{"formula": "CoSc3", "sg": "Pnma, #62", "xc": "DFT-r2SCAN", "D(E_F) [per eV per atom]": 1.07}
{"formula": "PtRhNiSc", "sg": "Pmmm, #47", "xc": "DFT-r2SCAN", "D(E_F) [per eV per atom]": 0.64}
{"formula": "Sr3PdBi3", "sg": "C2/m", "xc": "r²SCAN+rVV10", "D(E_F) [per eV per atom]": 0.43}
{"formula": "NiLaPN", "sg": "P4/nmm, #129", "xc": "DFT-r2SCAN", "D(E_F) [per eV per atom]": 0.34}
{"formula": "AuUGe", "sg": "P63/mmc, #194", "xc": "DFT-r2SCAN", "D(E_F) [per eV per atom]": 0.88}
{"formula": "HfCoAs2", "sg": "P4/nmm", "xc": "DFT-r2SCAN", "D(E_F) [per eV per atom]": 0.31}
{"formula": "Hf6N5", "sg": "C2/m, #12", "xc": "DFT-r2SCAN", "D(E_F) [per eV per atom]": 0.33}
{"formula": "CuNiZr", "sg": "I4mm, #107", "xc": "DFT-r2SCAN", "D(E_F) [per eV per atom]": 0.42}
{"formula": "InCu2Ca8", "sg": "C2/m, #12", "xc": "DFT-r2SCAN", "D(E_F) [per eV per atom]": 0.60}
{"formula": "Ni9MnGe2", "sg": "P4/mmm, #123", "xc": "DFT-r2SCAN", "D(E_F) [per eV per atom]": 0.63}
{"formula": "Al3Rh4Mn", "sg": "I4/mmm, #139", "xc": "DFT-r2SCAN", "D(E_F) [per eV per atom]": 0.15}
{"formula": "Mo2Ta3Ti", "sg": "P4/mmm, #123", "xc": "DFT-r2SCAN", "D(E_F) [per eV per atom]": 1.04}